First-principles data

Within DFT (r2SCAN), La2MgPt3Zn4 in P-4m2 is found to have a resistivity times mean free path along worst axis of 30.2 ×10⁻¹⁶ Ω m².
Within DFT (r2SCAN), orthorhombic perovskite SrRhO₃ is found to have a resistivity times mean free path along worst axis of 34.0 ×10⁻¹⁶ Ω m² and a spin polarisation of current of -100 %.
Within DFT (r2SCAN), YMn8Fe4 in Cm is found to have a resistivity times mean free path along worst axis of 42.0 ×10⁻¹⁶ Ω m² and a spin polarisation of current of 12 %.
ScZrGaAl in P2/m, No. 10 was studied in DFT (r2SCAN), where its resistivity times mean free path along worst axis equals 16.4 ×10⁻¹⁶ Ω m².
Within DFT (r2SCAN), Hf3Cu2 in I4/mmm is found to have a resistivity times mean free path along worst axis of 34.1 ×10⁻¹⁶ Ω m².
Within DFT (r2SCAN), Y₂Ni₇P₄ in Pmn2₁, No. 31 is found to have a resistivity times mean free path along worst axis of 30.9 ×10⁻¹⁶ Ω m².
BaCa2LaPd in P4/mmm was studied in DFT (r2SCAN), where its resistivity times mean free path along worst axis equals 39.9 ×10⁻¹⁶ Ω m².
Within r2SCAN+U, BaMnAsO₆ in P312, No. 149 is found to have a resistivity times mean free path along worst axis of 490 ×10⁻¹⁶ Ω m² and a spin polarisation of current of 100 %.
Within DFT (r2SCAN), ScNbSb in Pnma is found to have a resistivity times mean free path along worst axis of 41.2 ×10⁻¹⁶ Ω m².
Ca6In5Al in Cmmm was studied in DFT (r2SCAN), where its resistivity times mean free path along worst axis equals 14.7 ×10⁻¹⁶ Ω m².
Within DFT (r2SCAN), Zr₂Bi in C2/m, No. 12 is found to have a resistivity times mean free path along worst axis of 38.8 ×10⁻¹⁶ Ω m².
La₂YMg₅ in I4/mmm, No. 139 was studied in DFT (r2SCAN), where its resistivity times mean free path along worst axis equals 28.3 ×10⁻¹⁶ Ω m² and its spin polarisation of current equals -5 %.
Within r2SCAN+rVV10, Cu2Sb in C2/m is found to have a resistivity times mean free path along worst axis of 15.8 ×10⁻¹⁶ Ω m².
Within DFT (r2SCAN), HfNiP in Pnma, No. 62 is found to have a resistivity times mean free path along worst axis of 29.0 ×10⁻¹⁶ Ω m².
Within DFT (r2SCAN), YIr2Al9 in I41/amd is found to have a resistivity times mean free path along worst axis of 41.6 ×10⁻¹⁶ Ω m².
Within r2SCAN+rVV10, Pd₂TiTe₃ in P2₁/m, No. 11 is found to have a resistivity times mean free path along worst axis of 57.4 ×10⁻¹⁶ Ω m².
Y4Ru3Rh in Pmmm was studied in DFT (r2SCAN), where its resistivity times mean free path along worst axis equals 11.2 ×10⁻¹⁶ Ω m².
BiTeO4 in C2/c was studied in DFT (r2SCAN), where its resistivity times mean free path along worst axis equals 104 ×10⁻¹⁶ Ω m².
Within DFT (r2SCAN), Ti₆RhAl₂ in P6̄2m, No. 189 is found to have a resistivity times mean free path along worst axis of 30.1 ×10⁻¹⁶ Ω m².
Within DFT (r2SCAN), Bi2ZnF11 in Ibam is found to have a resistivity times mean free path along worst axis of 113 ×10⁻¹⁶ Ω m².
Within DFT (r2SCAN), Sr₅LaIn₆ in Cmmm, No. 65 is found to have a resistivity times mean free path along worst axis of 22.7 ×10⁻¹⁶ Ω m².
Within DFT (r2SCAN), FePt₂ in I4/mmm, No. 139 is found to have a resistivity times mean free path along worst axis of 15.4 ×10⁻¹⁶ Ω m² and a spin polarisation of current of 28 %.
Within DFT (r2SCAN), CaMg₄Cu in Pmma, No. 51 is found to have a resistivity times mean free path along worst axis of 24.5 ×10⁻¹⁶ Ω m².
Within DFT (r2SCAN), HfFe₄As₂ in P4₂/mnm, No. 136 is found to have a resistivity times mean free path along worst axis of 24.1 ×10⁻¹⁶ Ω m² and a spin polarisation of current of 13 %.